Simulation summary

Calculations on Ag2F3 (C2/c) with r²SCAN yield an enthalpy of formation of -1.25 eV/atom.